Q: What does r²SCAN+rVV10 with HSE06 band edges give for the 2D heterostructure MoSeS/HfSe2?
A: The conduction band step from HfSe2 to MoSeS is 0.389 eV.